Computed values

At the DFT (PBEsol) level, AlFeLa₂O₆ [C2/m, #12] shows a length of lattice vector a of 9.411 Å, a cell parameter along the b axis of 5.423 Å, a length of lattice vector c of 5.485 Å, a mass density of 6.651 g/cm³, a mean nearest-neighbor separation of 2.007 Å and a conventional unit-cell parameter β of 125.5 °.

At the DFT (PBEsol) level, Cd₂Se₂SnTe [P3m1, #156] (at 4.5 gigapascals) shows a length of lattice vector a of 4.068 Å, a length of lattice vector c of 9.855 Å, a mass density of 7.397 g/cm³, a mean nearest-neighbor separation of 2.827 Å, a minimum first-shell distance around Se of 2.780 Å and a largest Se–ligand distance in the first coordination shell of 2.892 Å.

According to DFT (PBEsol), α-quartz BeF₂ [P3₁21, #152] ((0001)-plane biaxial strain: +0.75%) has a length of lattice vector a of 4.780 Å, a length of lattice vector c of 5.191 Å, a mass density of 2.280 g/cm³, a mean nearest-neighbor separation of 1.553 Å, a minimum first-shell distance around Be of 1.553 Å and a largest Be–ligand distance in the first coordination shell of 1.556 Å. Measurements on unstrained BeF2 (amorphous, vitreous) find a density of 2 g/cm³. Measurements on unstrained BeF2 (α-quartz type, P3221) find a = 4.733, c = 5.179 Å.

According to DFT (PBEsol), ordered Sn₀.₃₇₅Ge₀.₆₂₅ [P3m1, #156] has a length of lattice vector a of 4.226 Å, a length of lattice vector c of 14.03 Å, a mass density of 5.506 g/cm³ and a mean nearest-neighbor separation of 2.572 Å.

According to rev-vdW-DF2, CPbSnTi [P3m1, #156] (at 4 gigapascals) has a length of lattice vector a of 3.370 Å, a length of lattice vector c of 24.77 Å, a mass density of 7.887 g/cm³, a mean nearest-neighbor separation of 2.327 Å, a minimum first-shell distance around Pb of 2.801 Å and a largest Pb–ligand distance in the first coordination shell of 3.512 Å.

At the DFT-LDA level, PbBi2SnO6 [R3] shows a length of lattice vector a of 5.969 Å, a length of lattice vector c of 14.67 Å, a mass density of 9.245 g/cm³, a mean nearest-neighbor separation of 2.167 Å, a minimum first-shell distance around Sn of 2.060 Å and a largest Sn–ligand distance in the first coordination shell of 2.129 Å.

According to DFT (PBEsol), Ba₂O₆SnTi [Amm2, #38] (uniaxial strain ∥ [001]: +2.4%) has a length of lattice vector a of 8.003 Å, a cell parameter along the b axis of 5.785 Å, a length of lattice vector c of 5.955 Å, a mass density of 6.472 g/cm³, a mean nearest-neighbor separation of 2.125 Å and a minimum first-shell distance around O of 1.839 Å.

According to DFT (PBE), maldonite (Au₂Bi) (at 1.5 gigapascals) has a length of lattice vector a of 8.044 Å, a mass density of 15.39 g/cm³, a mean nearest-neighbor separation of 3.008 Å, a minimum first-shell distance around Bi of 3.335 Å, a largest Bi–ligand distance in the first coordination shell of 3.483 Å and a ΔV/V_0 of -1.408 %. In experiments on Au2Bi (maldonite, Fd-3m) at ambient pressure, a = 7.958 Å and the density is 15.46 g/cm³ (directly measured).

At the DFT (PBEsol) level, Co₃O₆Pd₂Pt [C2/m, #12] ((010)-plane biaxial strain: +0.75%) shows a length of lattice vector a of 11.97 Å, a cell parameter along the b axis of 2.790 Å, a length of lattice vector c of 8.842 Å, a mass density of 9.264 g/cm³, a mean nearest-neighbor separation of 1.915 Å and a minimum first-shell distance around Co of 1.884 Å.

At the DFT (PBE) level, Li3ZnSn [R3m] shows a length of lattice vector a of 4.559 Å, a length of lattice vector c of 14.20 Å, a mass density of 3.993 g/cm³, a mean nearest-neighbor separation of 2.758 Å, a minimum first-shell distance around Zn of 2.737 Å and a largest Zn–ligand distance in the first coordination shell of 3.301 Å.

At the DFT (PBE) level, HfTaO4 [R-3m] shows a length of lattice vector a of 3.548 Å, a length of lattice vector c of 17.64 Å, a mass density of 10.97 g/cm³, a mean nearest-neighbor separation of 2.178 Å, a minimum first-shell distance around Ta of 2.173 Å and a largest Ta–ligand distance in the first coordination shell of 2.181 Å.

According to PBE+D3(BJ), ordered WS₁.₅Se₀.₅ [P-3m1, #164] has a length of lattice vector a of 3.184 Å, a length of lattice vector c of 24.62 Å, a mass density of 8.340 g/cm³, a mean nearest-neighbor separation of 2.430 Å, a minimum first-shell distance around Se of 2.524 Å and a largest Se–ligand distance in the first coordination shell of 2.524 Å.

At the DFT (PBEsol) level, Ge₂PbSn [P-4m2, #115] (uniaxial strain ∥ [001]: -2%) shows a length of lattice vector a of 4.420 Å, a length of lattice vector c of 6.086 Å, a mass density of 6.582 g/cm³, a mean nearest-neighbor separation of 2.671 Å, a minimum first-shell distance around Ge of 2.658 Å and a largest Ge–ligand distance in the first coordination shell of 2.708 Å.

At the DFT (PBE) level, C₂TaTi [R3m, #160] ((0001)-plane biaxial strain: -1%) shows a length of lattice vector a of 3.352 Å, a length of lattice vector c of 16.70 Å, a mass density of 7.751 g/cm³, a mean nearest-neighbor separation of 2.057 Å, a minimum first-shell distance around Ti of 2.047 Å and a largest Ti–ligand distance in the first coordination shell of 2.090 Å.

According to PBE+D3(BJ), ordered In₀.₃₇₅Ga₀.₆₂₅Te₀.₃₇₅Se₀.₆₂₅ [P3m1, #156] has a length of lattice vector a of 3.979 Å, a length of lattice vector c of 32.92 Å, a mass density of 5.411 g/cm³, a mean nearest-neighbor separation of 2.590 Å, a minimum first-shell distance around Se of 2.538 Å and a largest Se–ligand distance in the first coordination shell of 2.652 Å.

According to DFT (PBE), half-Heusler MnPdSb (ISPIN = 1) has a length of lattice vector a of 6.057 Å, a mass density of 8.464 g/cm³ and a mean nearest-neighbor separation of 2.623 Å. Measurements on MnPdSb (half-Heusler, F-43m) find a = 6.26 Å.